DFT results

compound, symmetry, system, method, result
monoclinic InGaN2, "Cm, No. 8", +3% uniaxial strain along [001], DFT (PBEsol), directionally averaged hole effective mass (harmonic mean) 0.157 mₑ; energy relative to the unstrained structure 8.935 meV/atom; applied uniaxial stress (σ > 0 for tension) 7.423 GPa
trigonal Li2HfN2, "P-3m1, No. 164", -, GW (G0W0@PBE), calculated minimum direct energy gap 3.612 eV